Computed values

BaCuF4 (space group R-3, No. 148) was studied in DFT (PBE), where its formation energy equals -2.68 eV per atom.

KMn2O(BO3) (space group C2, No. 5) was studied in r²SCAN+U, where its formation energy equals -2.15 eV per atom.

MnNi6AlH (space group F-43m, No. 216) was studied in DFT (PBE), where its formation energy equals -0.25 eV per atom.

K3Cu3As2 (space group R-3m) was studied in r²SCAN+rVV10, where its formation energy equals -0.38 eV per atom.

Within r²SCAN+rVV10, stannite Cu2ZnGeTe4 is found to have a formation energy of -0.20 eV per atom.

InMo6S8 (space group R-3, No. 148) was studied in DFT (r2SCAN), where its formation energy equals -0.78 eV per atom.

WCoGe (space group Pnma, No. 62) (nonmagnetic calculation) was studied in DFT (r2SCAN), where its formation energy equals 0.10 eV per atom.

K2Ti3F11 (space group Amm2) was studied in r²SCAN+U, where its formation energy equals -3.53 eV per atom.

Mn3CrO8 (space group C2/m, No. 12) was studied in r²SCAN+U, where its formation energy equals -1.89 eV per atom.

SrLaFe2O6 (space group P321) was studied in r²SCAN+U, where its formation energy equals -2.54 eV per atom.

Within HSE06+D3, LuCl3 (space group R-3) is found to have a formation energy of -2.52 eV per atom. Measurements on LuCl3 (monoclinic AlCl3 type, C2/m) find a formation enthalpy of -986 kJ/mol, or -2.55 eV/atom (298 K, calorimetry).

Pb2MgTeO6 (space group Fm-3m, No. 225) was studied in DFT (PBE), where its formation energy equals -1.41 eV per atom.